Simulation summary

Within r2SCAN+rVV10, glassy B0.5Si0.5O0.7N0.7 (remark: a learned potential made the glass) is found to have an average number of nearest neighbors per cation of 3.49, a bond length averaged over all bonds of 1.576 angstrom and a formation energy per atom of -1.78 eV per atom.
Within r2SCAN+rVV10, glassy (Nb2O5)0.887(SiO2)0.113 (remark: a learned potential made the glass) is found to have an average number of nearest neighbors per cation of 5.36, a bond length averaged over all bonds of 1.930 angstrom and a formation energy per atom of -2.84 eV per atom.
Within r2SCAN+rVV10, glassy (Nb2O5)0.887(TiO2)0.113 (remark: a learned potential made the glass) is found to have an average number of nearest neighbors per cation of 5.49, a bond length averaged over all bonds of 1.947 angstrom and a formation energy per atom of -2.86 eV per atom.
glassy (Nb2O5)0.9(Bi2O3)0.1 was studied in r2SCAN+rVV10 (remark: a learned potential made the glass), where its average number of nearest neighbors per cation equals 5.51, its bond length averaged over all bonds equals 1.984 angstrom and its formation energy per atom equals -2.73 eV per atom.